Computed values

At the r2SCAN on HSE06 geometries level, the carbon–tungsten complex (C(O)–W(Hf)) in baddeleyite-type HfO2 (charge -1, spin 1/2, on the O site with 4 Hf at a mean 2.20 Å, about C1 symmetry, nucleus: O with 1 W at 2.00 Å and 2 Hf at 2.05 to 2.12 Å, 2.0 Å from the atom with the most spin) (remark: in a test radical the isotropic part was over 25% off the all-electron value) shows an isotropic ¹⁷O hyperfine constant A_iso of -2.21 MHz and an axial component of the ¹⁷O hyperfine tensor, (A∥ − A_iso)/2 of -5.42 MHz.

According to DD-PBE0 on HSE06 geometries, the carbon–silicon complex (C(O)–Si(Al)) in α-Al2O3 (R-3c) (charge +2, spin 1/2, about C1 symmetry, nucleus: O with 4 Al at 1.83 to 1.99 Å, 2.51 Å from the atom with the most spin) has an isotropic ¹⁷O hyperfine constant A_iso of -19.5 MHz, an axial component of the ¹⁷O hyperfine tensor, (A∥ − A_iso)/2 of -8.90 MHz, an oxygen-17 quadrupole coupling constant (QCC) of 2.56 MHz and a Voronoi spin population of the atom of 0.051 electrons.

At the HSE06 level, the aluminum–carbon complex (Al(Hf)–C(O)) in ordered Hf0.5Zr0.5O2 (Pc) (polar orthorhombic phase, Hf and Zr in alternate (001) planes, charge 0, spin 1/2, on the O site with 2 Hf and 1 Zr at a mean 2.11 Å, about C1 symmetry, nucleus: O with 2 Zr at 2.03 to 2.15 Å and 1 Hf at 2.07 Å, 2.74 Å from the atom with the most spin) shows an isotropic ¹⁷O hyperfine constant A_iso of -10.7 MHz, an axial component of the ¹⁷O hyperfine tensor, (A∥ − A_iso)/2 of -4.45 MHz, an oxygen-17 quadrupole coupling constant (QCC) of 1.46 MHz, a quadrupole asymmetry parameter of 0.37, a Voronoi spin population of the atom of 0.029 electrons and a PAW-sphere s spin population of the atom of 0.001 electrons.

At the HSE06 level, the iron–zinc complex (Fe(Ga)–Zn(Ga)) in β-Ga2O3 (C2/m) (charge 0, spin 2, on the Ga site with 4 O at a mean 1.84 Å and the Ga site with 6 O at a mean 2.00 Å, about C1 symmetry, nucleus: O with 3 Ga at 1.88 to 2.12 Å and 1 Fe at 1.99 Å, 1.99 Å from the atom with the most spin) shows an isotropic ¹⁷O hyperfine constant A_iso of -8.54 MHz, an axial component of the ¹⁷O hyperfine tensor, (A∥ − A_iso)/2 of -1.30 MHz, an oxygen-17 quadrupole coupling constant (QCC) of 2.27 MHz, a quadrupole asymmetry parameter of 0.86, a Voronoi spin population of the atom of 0.029 electrons and a PAW-sphere s spin population of the atom of 0.004 electrons.

According to HSE06, Os on Ti's site in tetragonal SrTiO3 (I4/mcm) (charge +3, spin 1/2, about C1 symmetry, nucleus: O with 1 Os at 1.82 Å, 1 Ti at 2.22 Å and 2 Sr at 2.77 to 2.82 Å, 1.82 Å from the atom with the most spin) (remark: some of the distortion may be the host's own) has an isotropic ¹⁷O hyperfine constant A_iso of 2.17 MHz, an axial component of the ¹⁷O hyperfine tensor, (A∥ − A_iso)/2 of -2.33 MHz, an oxygen-17 quadrupole coupling constant (QCC) of -1.22 MHz, a quadrupole asymmetry parameter of 0.03, a Voronoi spin population of the atom of -0.026 electrons and a PAW-sphere s spin population of the atom of -0.001 electrons.

At the r2SCAN on HSE06 geometries level, Y on Zr's site next to a vacancy of O in monoclinic ZrO2 (P21/c) (charge 0, spin 1/2, on the O site with 3 Zr at a mean 2.09 Å, about C1 symmetry, nucleus: O with 3 Zr at 2.05 to 2.20 Å, 3.77 Å from the atom with the most spin) (remark: in a test radical the isotropic part was over 25% off the all-electron value) shows an isotropic ¹⁷O hyperfine constant A_iso of -6.59 MHz and an axial component of the ¹⁷O hyperfine tensor, (A∥ − A_iso)/2 of -1.70 MHz.

At the DD-PBE0 on HSE06 geometries level, the boron–fluorine complex (B(Mg)–F(O)) in MgO (charge -1, spin 1/2, about Cs symmetry, nucleus: O with 6 Mg at 2.09 to 2.13 Å, 3.02 Å from the atom with the most spin, mean of 2 alike) shows an isotropic ¹⁷O hyperfine constant A_iso of -15.4 MHz, an axial component of the ¹⁷O hyperfine tensor, (A∥ − A_iso)/2 of -1.66 MHz, an oxygen-17 quadrupole coupling constant (QCC) of 0.36 MHz and a Voronoi spin population of the atom of 0.012 electrons.

At the DD-PBE0 on HSE06 geometries level, a cobalt dopant on a lanthanum site in hexagonal La2O3 (P-3m1) (charge +2, spin 3, about Cs symmetry, nucleus: O with 5 La at 2.67 to 2.81 Å and 4 O at 2.96 to 2.98 Å, 3.35 Å from the atom with the most spin) (remark: a lower, rearranged state exists) shows an isotropic ¹⁷O hyperfine constant A_iso of -6.32 MHz, an axial component of the ¹⁷O hyperfine tensor, (A∥ − A_iso)/2 of -21.2 MHz, an oxygen-17 quadrupole coupling constant (QCC) of -15.8 MHz and a Voronoi spin population of the atom of 0.885 electrons.